Simulation summary

YMgRhCu [F-43m]; r²SCAN; unscreened plasma energy of free electrons: 5.67 eV; lowest plasmon: 12.53 eV; plasmonic quality −ε1/ε2 at 633 nm: 0.66; sunlight absorbed by an opaque piece: 33 %; daylight through a 10 nm film: 39 %; mean interband ε2 from 800 to 2500 nm: 31
orthorhombic ZrPtAl2 [Pnma]; r²SCAN; unscreened plasma energy of free electrons: 1.71 eV; least unscreened plasma energy over polarisations: 1.31 eV; lowest plasmon: 17.80 eV; sunlight absorbed by an opaque piece: 45 %; daylight through a 10 nm film: 18 %; width of hyperbolic range: 0.00 eV